compound & symmetry & theory & result \\
\hline
Zr6AuBi & Pm-3 & r²SCAN & PDOS(EF) of zirconium 4d orbitals per eV per atom of Zr 0.66; PDOS(EF) of gold 5d orbitals per eV per atom of Au 0.062; PDOS(EF) of bismuth 6s orbitals per eV per atom of Bi 0.027; PDOS(EF) of bismuth 6p orbitals per eV per atom of Bi 0.21 \\
Hf6IrBi2 & P-62m & r²SCAN & PDOS(EF) of hafnium 5d orbitals per eV per atom of Hf 0.63; PDOS(EF) of iridium 5d orbitals per eV per atom of Ir 0.31; PDOS(EF) of bismuth 6s orbitals per eV per atom of Bi 0.005; PDOS(EF) of bismuth 6p orbitals per eV per atom of Bi 0.043 \\
Sc2CuSi2 & C2/m & r²SCAN & PDOS(EF) of scandium 3d orbitals per eV per atom of Sc 0.96; PDOS(EF) of copper 3d orbitals per eV per atom of Cu 0.10; PDOS(EF) of silicon 3p orbitals per eV per atom of Si 0.19 \\
YRh3H6 & R32 & r²SCAN & PDOS(EF) of yttrium 4d orbitals per eV per atom of Y 0.34; PDOS(EF) of rhodium 4d orbitals per eV per atom of Rh 0.58; PDOS(EF) of hydrogen 1s orbitals per eV per atom of H 0.047 \\
SrTaO3 & Imma & r²SCAN & PDOS(EF) of strontium 4d orbitals per eV per atom of Sr 0.062; PDOS(EF) of tantalum 5d orbitals per eV per atom of Ta 0.89; PDOS(EF) of oxygen 2p orbitals per eV per atom of O 0.046 \\
CaLaPtAg & Amm2 & r²SCAN & PDOS(EF) of calcium 3d orbitals per eV per atom of Ca 0.45; PDOS(EF) of lanthanum 5d orbitals per eV per atom of La 1.10; PDOS(EF) of lanthanum 4f orbitals per eV per atom of La 0.11; PDOS(EF) of platinum 5d orbitals per eV per atom of Pt 0.11; PDOS(EF) of silver 4d orbitals per eV per atom of Ag 0.033 \\
Zr2Pt2Ga & C2/c & r²SCAN & PDOS(EF) of zirconium 4d orbitals per eV per atom of Zr 1.32; PDOS(EF) of platinum 5d orbitals per eV per atom of Pt 0.31; PDOS(EF) of gallium 4s orbitals per eV per atom of Ga 0.036; PDOS(EF) of gallium 4p orbitals per eV per atom of Ga 0.45 \\
Sc4In & I4/mmm & r²SCAN & PDOS(EF) of scandium 3d orbitals per eV per atom of Sc 0.58; PDOS(EF) of indium 5s orbitals per eV per atom of In 0.017; PDOS(EF) of indium 5p orbitals per eV per atom of In 0.18 \\
Sr3ZnIn3 & C2/m & r²SCAN & PDOS(EF) of strontium 4d orbitals per eV per atom of Sr 0.61; PDOS(EF) of zinc 3d orbitals per eV per atom of Zn 0.010; PDOS(EF) of indium 5s orbitals per eV per atom of In 0.030; PDOS(EF) of indium 5p orbitals per eV per atom of In 0.95 \\
Mg6AuGa & I4/mmm & r²SCAN & PDOS(EF) of gold 5d orbitals per eV per atom of Au 0.046; PDOS(EF) of gallium 4s orbitals per eV per atom of Ga 0.11; PDOS(EF) of gallium 4p orbitals per eV per atom of Ga 0.44 \\
Zr2CoAg & P4/mmm & r²SCAN & PDOS(EF) of zirconium 4d orbitals per eV per atom of Zr 1.10; PDOS(EF) of cobalt 3d orbitals per eV per atom of Co 0.26; PDOS(EF) of silver 4d orbitals per eV per atom of Ag 0.071 \\
Y5AuTe4 & I4/m & r²SCAN+rVV10 & PDOS(EF) of yttrium 4d orbitals per eV per atom of Y 0.41; PDOS(EF) of gold 5d orbitals per eV per atom of Au 0.045; PDOS(EF) of tellurium 5s orbitals per eV per atom of Te 0.005; PDOS(EF) of tellurium 5p orbitals per eV per atom of Te 0.049 \\